First-principles data

When Ni at the Σ13 (31-40)[0001] symmetric tilt grain boundary in hcp Ru (one solute atom per 0.83 nm²) is calculated with r2SCAN meta-GGA (remark: not checked against measurements; the host has moments that may be an artifact), the FS segregation energy with the solute in its most stable site on either fracture surface, substitutional site in bulk Ru as zero (negative = bound) is -0.93 eV.